r2SCAN meta-GGA run on BaVTeO6 [P-31c] finished: energy above the convex hull = 55 meV per atom, cohesive energy = 5.12 eV per atom, theoretical density = 5.10 g/cm^3, E_form (SOC) = -2.221 eV per atom
r2SCAN meta-GGA run on Ba3Nb2O2(PO4)4 [No. 2] finished: energy above the convex hull = 0.0 meV per atom, cohesive energy = 6.02 eV per atom, theoretical density = 4.08 g/cm^3
r2SCAN meta-GGA run on post-perovskite CaPtO3 finished: energy above the convex hull = 0.0 meV per atom, cohesive energy = 5.05 eV per atom, theoretical density = 8.23 g/cm^3, E_form (SOC) = -1.811 eV per atom
r2SCAN meta-GGA run on LiMg4Os2H13 [No. 194] finished: energy above the convex hull = 0.0 meV per atom, cohesive energy = 3.16 eV per atom, theoretical density = 4.71 g/cm^3, E_form (SOC) = -0.405 eV per atom